Simulation summary

Crystal & System & Method & Remark & Binding energy (positive if bound) relative to 2 separate atoms of interstitial F 4.0 Å into the amorphous HfO2 (Fermi level at the VBM of amorphous InGa3Zn2O8) [eV] \\
\hline
V_O–2F complex near the interface of a-HfO2 on a-InGa3Zn2O8 & 2.0 Å into the amorphous HfO2 from interface 1 & r²SCAN & one site in one model; includes a wider rearrangement of the stack; a lower state of another sort isn't counted; a lower structure may be missing; not checked against measurements & 1.84 \\